Simulation summary

formula & symmetry & case & method & result \\
\hline
Ba16O15Te & Im-3m & - & r2SCAN0 & crystallographic density Dx 5.93 g/cm3; energy relative to competing phases 111 meV atom⁻¹ \\
CaWO4 & I41/a, #88 & - & DD-RSH-CAM with spin-orbit coupling & calculated bandgap difference (lowest direct − fundamental, DD-RSH-CAM) 0.00 eV \\
Zn8Ti6GeOsN16 & P1, #1 & without spin polarization & r2SCANh & enthalpy of formation -0.78 eV atom⁻¹ \\
Y3HfGa12 & P4/mmm & (113) surface & r²SCAN & γ_surf 0.98 J m-2 \\
Pd3S2 & R32, #155 & - & r²SCAN & shear modulus G 34 GPa; tensile modulus 93 GPa \\
Y2Co3Al9 & Cmcm & (310) surface, no spin & r²SCAN & γ_surf 1.70 J m-2 \\
Sb2Se2S & R-3m, #166 & substitutional Cl impurity at the Se site (Cl_Se) & the study of a defect (r2SCAN+rVV10, against HSE06's band edges) & defect formation energy at mid-gap under the most favorable growth conditions 0.32 eV \\
Zr2FeGa8 & P4/mmm, #123 & (101) slab & r²SCAN & WF 4.24 eV \\
BaCr2As2 & I4/mmm & - & r²SCAN & crystallographic density Dx 5.75 g/cm3; energy relative to competing phases -62 meV atom⁻¹; E_coh 3.69 eV atom⁻¹; electronic density of states at the Fermi level N(EF) 0.56 per eV per atom \\
Ca7Au(O2)8 & P1, #1 & - & PBEsol & enthalpy of formation -1.73 eV atom⁻¹ \\
RhNb15N16 & Fmm2, #42 & without spin polarization & r²SCAN & crystallographic density Dx 8.34 g/cm3; E_coh 6.76 eV atom⁻¹; electronic density of states at the Fermi level N(EF) 0.227 per eV per atom \\
Ag2PbGeSe4 & I222, #23 & - & r2SCAN+rVV10 & net magnetic moment μ 0.00 μB/atom \\
ordered Hf0.5Zr0.5S3 & Pm, #6 & - & r2SCAN+rVV10 & shear modulus G 27 GPa; tensile modulus 68 GPa \\
Al(SO4)(OH) & C2/c & - & r²SCAN & enthalpy of formation -2.00 eV atom⁻¹ \\
Ho3AlN & Pm-3m, #221 & (210) slab & r²SCAN & WF 3.24 eV \\
BaY2NiO5 & Immm, #71 & (110) slab & r²SCAN & ionization energy 3.55 eV \\
GeTe & F-43m, #216 & - & HSEsol & net magnetic moment μ 0.00 μB/atom \\
Ag7Cd4ZnSi4S16 & P1, #1 & - & r2SCANh & calculated band gap Eg 0.00 eV \\
PtHf6Mo11O48 & Cm, #8 & - & HSE06 & calculated band gap Eg 2.82 eV \\
TaAl2 & Pnma, #62 & - & r²SCAN & elongation of the crystal's equilibrium form 1.08; flatness of the Wulff polyhedron 1.02; surface area fraction of the dominant form on the equilibrium crystal shape 47 %; weighted surface energy of the Wulff shape 1.744 J m-2; formation energy E_f of 5 nm NPs -0.083 eV atom⁻¹; Wulff crystal sphericity 0.90 \\
GaAl2N3 & Cmc21, #36 & elements: metals & r²SCAN & lowest energy change on exchanging the positions of two dissimilar atoms 0.04 eV \\
Zr2ON2 & C2/m, #12 & interstitial Pd (Pd_i) & r2SCAN, against HSE06's band edges & donor ionisation energy (EC − ED) 0.89 eV; deepest defect energy level (above the VBM or below the CBM, whichever is closer) 0.89 eV \\
TiMoTc2 & Fm-3m, #225 & (210) slab & r2SCAN+rVV10 & WF 4.23 eV \\
Ce2NiRh3 & R-3m & (11-20) surface & r²SCAN & WF 3.55 eV \\